| Compound | Case | Theory | Remark | Orders of magnitude by which uptake on Cu(111) is faster than on SiOCH at 250 °C | Orders of magnitude by which uptake on Cu(111) is faster than on SiOCH at 400 °C | Orders of magnitude by which uptake on Cu(111) is faster than on SiOCH at 550 °C |
|---|---|---|---|---|---|---|
| clean Cu(111) vs. methylated amorphous SiO2 as a proxy for SiOCH, with Si-CH3 and OH densities of 2.8 and 1.4 nm⁻² | initial uptake of SiH2I2 after the inhibitor (dimethylamino)trimethylsilane (100 Pa; a layer with a one-molecule gap in each cell wherever it stays, which leaves SiOCH with none), precursor gas at 10 Pa | transition-state theory on r2SCAN+rVV10 (no better than guessing on published processes) | this method missed its lab check on sticking probabilities; first steps on ideal surfaces, not a film's selectivity; one patch of a glass that a learned potential made; the slab may have a lower form; this approach missed its lab check on selectivity; uptake on Cu(111) may be too high | 9.4 | 8.5 | 8.0 |